DFT results

Q: What does LAK on r²SCAN geometries give for a Ga atom (bonded to 4 O; to 5 O without the defect; 2.13 Å from the defect) at an O vacancy holding one H (charge +1; as H on metal; the missing O was bonded to 2 Ga and 1 Zn; nearest metals Ga at 1.7 Å, Zn at 1.8 Å, Ga at 2.1 Å, Zn at 3.6 Å and In at 3.6 Å) in amorphous phase of InGaZnO₄ (3 K/ps quench) (remark: such values missed their lab check; a learned potential made the glass; includes a lasting rearrangement of the glass)?
A: The NQCC C_Q for Ga-71 is -21.7 MHz.